{"formula": "SrGaO(BO3)", "sg": "Ccc2", "xc": "hybrid DFT (HSE06)", "computed band gap [eV]": 5.64}
{"formula": "HfNb2C3", "sg": "P-3m1", "xc": "DFT (r2SCAN)", "theoretical density [g cm⁻³]": 9.52, "signed distance to the hull of all other phases (positive above) [meV atom⁻¹]": -3, "E_coh [eV/atom]": 7.82, "density of states at the Fermi level [per eV per atom]": 0.26}